Computed values

tetradymite-type Sb2SeTe2 (R-3m), sheet, 1 layer; rVV10; conduction band minimum below the vacuum level: 4.54 eV
(11-20)-oriented rhombohedral Pb2SeTe surface (R-3m), film 4.5 angstroms in thickness; r2SCAN meta-GGA; conduction band minimum below the vacuum level: 3.40 eV
(001)-oriented rocksalt CsCl surface (Fm-3m), film 7.1 angstroms in thickness; rVV10; conduction band minimum below the vacuum level: 1.46 eV
cuprite-type Ag2O (Pn-3m), (111) surface, 10.7 Å film; DFT-LDA; conduction band minimum below the vacuum level: 4.84 eV
(100)-oriented monoclinic YNbO4 surface (P2_1), film 10.2 angstroms in thickness; DFT (PBEsol); conduction band minimum below the vacuum level: 4.07 eV
PbCdSe2 (Pmn21), (100) surface, 8.1 Å film; r2SCAN meta-GGA; conduction band minimum below the vacuum level: 3.88 eV
greenockite (CdS), (11-20) slab, film 4.2 angstroms in thickness; PW91; conduction band minimum below the vacuum level: 3.75 eV [experiment: CdS (P63mc): electron affinity = 4.5 eV]
(100)-oriented orthorhombic NaGeNO surface (Pca2_1), film 14.0 angstroms in thickness; DFT (PBE); conduction band minimum below the vacuum level: 3.22 eV
(100)-oriented orthorhombic HgZn4Se4Te surface (Imm2), film 8.4 angstroms in thickness; DFT (PBE); conduction band minimum below the vacuum level: 4.27 eV
BiSb3Se2Te4, two-dimensional crystal; DFT (PBEsol); conduction band minimum below the vacuum level: 4.42 eV
4H-SiC (P63mc), (10-10) surface, 10.7 Å film, hydrogen-capped; HSE06@PBE; conduction band minimum below the vacuum level: 2.03 eV
3R-MoSSe, two-dimensional crystal, 4 ML; HSE06 hybrid DFT (remark: doubtful: the step to a band edge, which was taken from another method's bands, may not hold here); conduction band minimum below the vacuum level: 3.48 eV
(100)-oriented monoclinic Pb5Se4Te surface (C2/m), film 18.9 angstroms in thickness; DFT (PBE); conduction band minimum below the vacuum level: 3.85 eV
trigonal SiH (P-3m1), two-dimensional crystal, 2 ML; r2SCAN meta-GGA; conduction band minimum below the vacuum level: 2.91 eV
Pt3Se2S4, two-dimensional crystal; revPBE; conduction band minimum below the vacuum level: 4.20 eV
(11-20)-oriented trigonal SrAlGeH surface (P3m1), film 4.2 angstroms in thickness; DFT (PBE); conduction band minimum below the vacuum level: 3.21 eV
(11-20)-oriented rhombohedral Hg2SeTe surface (R3m), film 9.0 angstroms in thickness; DFT (PBE); conduction band minimum below the vacuum level: 4.42 eV
monoclinic HfPt3S3Se5 (Pm), two-dimensional crystal, 2 ML; PBE+D3(BJ) (remark: doubtful); conduction band minimum below the vacuum level: 4.93 eV
hexagonal InS (P-6m2), two-dimensional crystal, 4 ML; PBE+D3(BJ); conduction band minimum below the vacuum level: 4.81 eV
zinc-blende CdTe (F-43m), (110) surface, 9.2 Å film; PBEsol+D3; conduction band minimum below the vacuum level: 3.72 eV [experiment: CdTe (zinc blende, F-43m): electron affinity = 4.28 eV (300 K)]
In3PAsSb (P3m1), (11-20) surface, 4.4 Å film; PBE+D3(BJ); conduction band minimum below the vacuum level: 3.54 eV
CdCl2, two-dimensional crystal; HSE06@PBE; conduction band minimum below the vacuum level: 3.65 eV
(11-20)-oriented rhombohedral Zn5S4Se surface (R3m), film 5.7 angstroms in thickness; optB88-vdW; conduction band minimum below the vacuum level: 3.78 eV
CrSBr (Pmmn), sheet, 2 layers; r2SCAN+rVV10; conduction band minimum below the vacuum level: 5.49 eV
(11-20)-oriented rhombohedral AuGaPAs surface (R3m), film 7.8 angstroms in thickness; DFT (PBEsol); conduction band minimum below the vacuum level: 4.68 eV
(010)-oriented orthorhombic GeSi3 surface (Pmc2_1), 6.7 Å film with H-terminated surfaces; r2SCAN meta-GGA; conduction band minimum below the vacuum level: 3.46 eV
(11-20)-oriented wurtzite AlAs surface, film 6.1 angstroms in thickness; HSE06 hybrid DFT; conduction band minimum below the vacuum level: 4.25 eV [experiment: AlAs (zincblende, F-43m): electron affinity = 3.5 eV (298 K)]
(0001)-oriented hexagonal Li2MgPb surface (P6_3/mmc), film 4.3 angstroms in thickness; DFT (PBE); conduction band minimum below the vacuum level: 2.34 eV
(010)-oriented orthorhombic SiO2 surface (Pna2_1), film 10.6 angstroms in thickness; DFT (PBE); conduction band minimum below the vacuum level: 4.27 eV [experiment: SiO2 (amorphous): electron affinity = 0.9 eV (300 K, approximate)]
(11-20)-oriented trigonal Ga2NP surface (P3m1), film 3.6 angstroms in thickness; optB88-vdW; conduction band minimum below the vacuum level: 3.40 eV
(010)-oriented orthorhombic Pb2SnSe2Te surface (Imm2), film 12.4 angstroms in thickness; AM05; conduction band minimum below the vacuum level: 3.47 eV
CrOCl, neutral Cl vacancy in a sheet, 24-atom cell; vdW-DF-C09 (remark: doubtful); conduction band minimum below the vacuum level: 4.78 eV